AlInSe3 (#12), at 1.5 gigapascals | r2SCAN+D3(BJ) | lowest q = 0 optical phonon frequency ν_opt (minus sign if imaginary) 41.85 cm^-1
Sr2AuAs (Fm-3m) | PET-MAD-S 1.6 (machine-learned potential) | average lattice thermal conductivity at room temperature 1.105 W/(m·K) | average κL at room temperature (isotopically pure) 1.105 W/(m·K)
MoNb2Si6 (#21) | r²SCAN (remark: without LO-TO splitting) | top zone-centre optical mode 418 cm^-1
TiGeO4 (P-421m) | HSE06 | calculated min. direct gap 3.263 eV
YGa2Si2 (P-3m1) | PBEsol | volume 20 A^3/atom
D022 Pt3Ta (#139) | r²SCAN | ab-plane ρ × λ 16.61 10⁻¹⁶ Ω m² | c-axis resistivity–mean free path product 12.33 10⁻¹⁶ Ω m²
VSc3O4Br4 (#42) | rVV10 | hole effective mass (harmonic mean over directions) 5.802 mₑ
Ir3Mg (#44), -1.5% biaxial strain parallel to (001) | HSE06 | calculated band gap 0.0 eV
YGeTe3 (P-31m) | rVV10 | ρ 5.276 g/cm3 | mean nearest-neighbour distance 2.710 angstrom | lattice parameter a 7.397 angstrom | c-axis lattice parameter 7.231 angstrom | ⟨dNN⟩ (Y site, 6-fold coordination) 3.134 angstrom
Sn3Ge5 (#115), -0.75% biaxial strain parallel to (110) | PBEsol (remark: without LO-TO splitting) | top zone-centre optical mode 251 cm^-1
NiAuMg2 (#123) | PBEsol+DMFT | maximum long-time d-shell magnetic moment in the paramagnetic phase 0.099 μB | highest instantaneous on-site magnetic moment of the d electrons 0.874 μB | ratio of the quasiparticle effective mass to the band mass 1.234
SrTiF6 (R-3m) | PBEsol | B0 64 GPa
Sc2ZnGa (P4/mmm) | PBEsol | electron-phonon resistivity at 300 K 22 micro-ohm cm
Ga4InCuY (#123) | HSE03+SOC | calculated band gap 0.0 eV
MgLaLuSiO6 (R3) | PBEsol (remark: without LO-TO splitting) | top zone-centre optical mode 746 cm^-1
ScSnTe3 (P-31m) | rVV10 | E_f -0.6 eV per atom
ReMoTiS6 (#8), at 1.5 gigapascals | rVV10 (remark: without LO-TO splitting) | top zone-centre optical mode 406 cm^-1
MgSiO3 (#63), fixed MgGeO3 cell | HSE06 | calculated band gap 5.5 eV [experiment: unstrained MgSiO3 (enstatite, Pbca): band gap 8.8 eV (300 K, normal-incidence specular reflectance)]
Ga4InP5 (#160) | r²SCAN | volume 21 A^3/atom
GaPt2Sr2Ge (#99) | PBEsol | B0 45 GPa
SnSr4S5 (#139) | PBEsol | elastic-constant Debye temperature TD 317.6 K
AuPd3Fe2 (#123) | r²SCAN (remark: without LO-TO splitting) | top zone-centre optical mode 250 cm^-1
Na4KRbH6 (#12) | r2SCAN+D4 | static dielectric constant 9
SrBa2O3 (#71), uniaxial [010] strain of +3%, laterally clamped | rigid-ion Morse (force field) | strain energy 6.888 meV per atom | uniaxial stress (+ tensile, − compressive) 3.531 GPa